Calculated properties

When NaBaOH (P4/nmm, tetragonal) is calculated with r²SCAN, the E_f is -1.5 eV per atom. When TaTiSi (P-62m, hexagonal) is calculated with PET-OMat-S (machine-learned potential), the E_f is -0.6 eV per atom. When IrRuO4 (Cmmm, orthorhombic) (1/1 superlattice) is calculated with r²SCAN+D3(BJ), the E_f is -1.1 eV per atom. We ran PBEsol+SOC on SnPb3SeTe3 (R3m, rhombohedral) (remark: doubtful: it includes the strain energy of another functional's geometry) and found that its E_f is -0.4 eV per atom. When Sr2PbS4 (P21/m) is calculated with r²SCAN, the E_f is -1.4 eV per atom. When Zr2CoGe (P2_1/m, monoclinic) is calculated with AM05 (remark: doubtful: it includes the strain energy of another functional's geometry), the E_f is -0.6 eV per atom. When AuZn (Pmma, orthorhombic) is calculated with RPA@r²SCAN (remark: doubtful: it includes the strain energy of another functional's geometry), the E_f is -0.2 eV per atom. In the lab, AuZn (Pm-3m) shows a formation enthalpy of -46.1 kJ/mol (298 K). When CdSbS2Br (C2/m, monoclinic) is calculated with PBEsol, the E_f is -0.6 eV per atom.